Calculated properties

Sc₅Te₃ in P6₃/mcm, point defect Zr_Sc (8-fold site), 5% Zr | r²SCAN | a-axis lattice constant 8.521 Å | lattice parameter c 5.786 Å | ⟨d_NN⟩ (dopant site, 8-fold coordination) 3.006 Å | ΔV_atom/V_atom -0.004 %
V2Ru in P-3m1 | MACE-MPA-0 (machine-learned potential) | wavenumber of the lowest-lying optical phonon at the Brillouin zone centre (negative if imaginary) 173.5 cm-1
Ti2F3Br3 in Amm2 | r2SCAN+D3(BJ) | a-axis lattice constant 5.367 Å | density 3.541 g/cm3 | mean NN distance 2.203 Å | mean bond length at the Br site for 2-fold coordination 2.519 Å
La₂TaNbO₈ in P2, point defect P_O (site 1 of 4), 6.25% P | HSE (remark: doubtful) | computed largest energy gap near the Fermi level 1.248 eV
CaAg₂GeS₄ in I222, (1 0 0)-oriented surface, 10.2 Å film | rev-vdW-DF2 | ionization potential (IP) 5.69 eV
Pb2CdSnS4 in Pmm2 | revPBE0 | computed largest energy gap near the Fermi level 0.774 eV | computed energy of the lowest unoccupied state relative to the highest occupied state 0.774 eV
Bi₂Sb₂S₃Se₃ in Pmc2₁ | r2SCAN+D3(BJ) | average electron effective mass 0.43 m_0
Sc4Ru3Ga in R-3m, (10-10) surface, 5.2 Å film | WC (remark: doubtful: it includes the strain energy of another functional's geometry) | surface energy 2.12 J m⁻²
Ir₂Ni₅Ga in Fmmm, (1 1 0)-oriented surface, 8.3 Å film | GGA-PBEsol | mean NN distance 2.501 Å | slab thickness between the outermost nuclei 6.504 Å | minimum atomic pair distance r_min 2.482 Å
Cu₂HgSiSSe₃ in Cm, (0 1 0)-oriented surface, 8.0 Å film | r²SCAN | surface energy 0.44 J m⁻²
Ti₂Cr₂C₃N in R3̄m, (112̄0)-oriented surface, 4.4 Å film | PBEsol+DMFT | largest screened d-shell local moment in the paramagnetic phase 0.392 Bohr magnetons | highest instantaneous on-site magnetic moment of the d electrons 1.942 Bohr magnetons | mass enhancement factor 1.303
Hf2WTiO8 in Imm2, (010) surface, 10.1 Å film | r²SCAN | D(E) averaged from about 0.2 eV below to about 0.2 eV above E_F 0.174 states/eV per atom
NbCo in Pnma, (010) surface, 7.9 Å film | HSE | computed band gap E_g 0.00 eV
CsLiTeCl₆ in P312 | r²SCAN | Hill-averaged shear modulus G_H 5.09 GPa | VRH Young's modulus 13.66 GPa | elastic modulus C11 24.45 GPa | elastic modulus C12 10.80 GPa | elastic modulus C13 9.99 GPa | elastic modulus C33 20.73 GPa
CdAt₂ in R3̄m, two-dimensional structure, 4 layers | HSE06+D3 | average electron effective mass 0.16 m_0
Li3ScB2O6 in P21/c, Zn substituting for B, 1 in 8 | GAM | total spin magnetic moment of the cell 1 Bohr magnetons | highest spin moment of any atom 0.374 Bohr magnetons